Computed values

* Zr₄P₂Se₃S (Pm), uniaxial ε_[100] = -2.25%, ε⊥ = 0: rVV10 frequency of the lowest Γ-point optical mode (negative values denote imaginary frequencies) 87.16 1/cm
* Hg₃AsClI₂ (Pm): PBEsol average volume per atom 32.4 Å3/atom
* NbPt (P4/mmm), using the NbRh cell parameters: HSE06 frequency of the lowest Γ-point optical mode (negative values denote imaginary frequencies) 169.5 1/cm
* Pb₃Sn₃S₂Se₄ (P3̄m1), +0.75% uniaxial strain parallel to [11̄00]: PET-OMAD-S (machine-learned potential) (remark: without LO-TO splitting) top zone-centre optical mode 208 1/cm
* W₃Se₂Te₄ (P6̄m2), -1.6% uniaxial strain parallel to [0001]: HSE06 calculated band gap 0.61 eV
* HfMoSi2C4 (P3m1), -2% biaxial strain in the (0001) plane: HSE03 energy difference ΔE with respect to the unstrained lattice 13.60 meV atom⁻¹, average in-plane stress (tensile positive) -8.977 GPa
* NaCaCdInBr6 (R3): r2SCAN me* 0.66 m0
* PbZn2Te3 (Imm2): GAM (remark: doubtful: the cell is unstable against strain in DFT) incompressibility 28 GPa